Relaxed structures from a DFT study of interstitial O in AlN (P63mc)

They can include metastable forms and reference structures, such as a clean host or a free molecule. Learned potentials proposed many of the starting structures, and made any amorphous part.

A periodic cell (Al80N80O, charge -1, net moment 1 μB), relaxed in HSE06:
161
Lattice="-12.4285 0 0 6.2142 -5.3817 9.9579 -1.5536 13.4542 0" pbc="T T T"
Al -9.338 1.791 0.02
Al -6.211 1.788 0.007
Al -3.083 1.783 0.032
Al -10.879 4.494 0.004
Al -4.657 4.478 0
Al -1.553 4.491 0.003
Al -12.428 7.184 0.011
Al -9.32 7.178 0.004
Al -3.109 7.181 0
Al -10.882 9.871 0.007
Al -7.773 9.868 0.007
Al -4.671 9.868 0.009
Al -1.559 9.884 0.019
Al -6.221 12.55 0.008
Al -9.334 12.555 0.013
N 0.019 1.95 1.811
N -12.321 12.492 1.775
N -3.234 12.466 1.813
N -7.765 -0.899 1.912
N -4.693 -0.906 1.905
N -9.32 1.802 1.917
N -6.2 1.787 1.908
N -3.049 1.762 1.925
N -10.859 4.519 1.904
N -7.759 4.481 1.901
N -4.648 4.47 1.903
N -1.563 4.518 1.901
N -9.315 7.18 1.905
N -6.215 7.162 1.901
N -3.115 7.179 1.902
N -0.001 7.187 1.91
N -4.686 9.839 1.908
N -10.872 9.855 1.908
N -7.775 9.863 1.908
N -1.566 9.866 1.916
Al -1.387 0.803 2.494
Al -7.767 0.902 2.499
Al -4.625 0.892 2.488
Al -10.911 0.963 2.547
Al -9.319 3.596 2.496
Al -6.205 3.58 2.488
Al -3.082 3.56 2.489
Al -0.002 3.642 2.483
Al -10.872 6.296 2.495
Al -7.767 6.272 2.487
Al -4.658 6.266 2.486
Al -1.562 6.294 2.493
Al -9.324 8.967 2.495
Al -6.227 8.953 2.493
Al -3.119 8.968 2.498
Al -0.013 8.981 2.504
Al -10.849 11.642 2.508
Al -4.709 11.637 2.485
Al -7.778 11.66 2.5
Al -1.632 11.662 2.548
O 0.213 -0.122 3.019
N -9.352 -1.779 4.392
N -6.232 -1.788 4.399
N -3.125 -1.802 4.393
N -7.745 0.91 4.401
N -4.651 0.897 4.393
N -1.548 0.895 4.444
N -9.297 3.618 4.396
N -6.208 3.589 4.391
N -3.101 3.587 4.395
N 0.002 3.604 4.393
N -7.767 6.29 4.389
N -4.668 6.268 4.39
N -1.558 6.277 4.395
N 1.555 6.28 4.394
N -3.127 8.937 4.4
N -0.004 8.949 4.403
N -9.335 8.979 4.393
N -6.225 8.969 4.394
N -0.046 -1.927 4.521
N 1.65 1 4.52
Al 1.488 -0.861 4.948
Al -7.791 -0.882 4.982
Al -4.665 -0.895 4.979
Al -1.557 -0.922 5.007
Al -9.259 1.843 5.037
Al -6.195 1.794 4.982
Al -3.095 1.789 4.98
Al 0.023 1.806 5.005
Al -7.753 4.499 4.978
Al -4.655 4.476 4.976
Al -1.551 4.483 4.983
Al 1.562 4.483 4.979
Al -9.326 7.183 4.975
Al -6.214 7.177 4.976
Al -3.118 7.158 4.983
Al -0.001 7.165 4.983
Al -1.569 9.79 5.042
Al -7.779 9.872 4.976
Al -4.663 9.863 4.98
Al 1.531 9.877 4.985
N -6.222 -3.579 6.87
N -3.106 -3.589 6.88
N -0.004 -3.631 6.938
N 3.098 -3.586 6.882
N -7.781 -0.887 6.878
N -4.66 -0.892 6.877
N -1.566 -0.903 6.911
N 1.545 -0.895 6.883
N -6.205 1.798 6.886
N -3.107 1.798 6.89
N -0.001 1.803 6.909
N 3.141 1.818 6.932
N -7.761 4.49 6.877
N -4.661 4.48 6.877
N -1.554 4.486 6.886
N 1.557 4.478 6.878
N -9.33 7.178 6.87
N -6.216 7.178 6.875
N -3.113 7.168 6.883
N -0.007 7.17 6.88
Al -6.222 -1.778 7.451
Al -3.115 -1.797 7.48
Al -0.001 -1.808 7.459
Al 3.094 -1.79 7.47
Al -7.755 0.902 7.488
Al -4.655 0.9 7.474
Al -1.553 0.896 7.472
Al 1.565 0.901 7.457
Al -6.215 3.591 7.475
Al -3.107 3.587 7.473
Al 0 3.591 7.479
Al 3.115 3.604 7.491
Al -7.776 6.282 7.453
Al -4.663 6.272 7.459
Al -1.559 6.278 7.475
Al 1.543 6.272 7.455
Al -6.219 8.98 7.452
Al -3.121 8.956 7.495
Al 0.007 8.957 7.496
Al 3.102 8.974 7.464
N -4.667 -4.469 9.338
N -6.216 -1.756 9.332
N -7.785 6.278 9.338
N 1.521 6.262 9.335
N -1.565 -4.488 9.392
N 1.566 -4.491 9.392
N 4.668 -4.488 9.352
N -3.115 -1.795 9.38
N 0.001 -1.8 9.372
N 3.112 -1.801 9.375
N -4.66 0.908 9.374
N -1.557 0.895 9.377
N 1.557 0.894 9.371
N 4.665 0.906 9.383
N -6.221 3.597 9.376
N -3.112 3.592 9.375
N -0.008 3.586 9.378
N 3.104 3.601 9.386
N -4.661 6.275 9.351
N -1.566 6.279 9.374
Al -6.214 -3.548 9.929
Al -6.233 7.186 9.883
Al 3.073 7.158 9.931
Al -1.552 -0.903 9.956
Al 0.002 1.788 9.955
